First-principles data

- Ga2 Ge1 Se4 in No. 66: DFT-r2SCAN (remark: has imaginary modes) optical dielectric constant 11.1, real part of the refractive index 3.33, birefringence Δn 0.162, sub-bandgap reflectance 0.289, electronic contribution to the polarizability 31.1 Å³ per formula unit, highest polar LO phonon frequency 276 cm^-1
- Bi2 Ca1 F4 S2 in No. 139: DFT-HSE06 optical dielectric constant 7.40, real part of the refractive index 2.72, birefringence Δn 0.988, sub-bandgap reflectance 0.214, electronic contribution to the polarizability 24.1 Å³ per formula unit
- B1 Fe1 Mg1 O4 in No. 62: r2SCAN+U and HSE06 optical dielectric constant 3.64, ionic contribution to the dielectric constant 8.17, real part of the refractive index 1.91, birefringence Δn 0.083, sub-bandgap reflectance 0.097, electronic contribution to the polarizability 7.55 Å³ per formula unit
- Ag1 F4 Pd1 in No. 12: DFT-HSE06 optical dielectric constant 4.33, real part of the refractive index 2.08, birefringence Δn 0.459, sub-bandgap reflectance 0.123, electronic contribution to the polarizability 11.1 Å³ per formula unit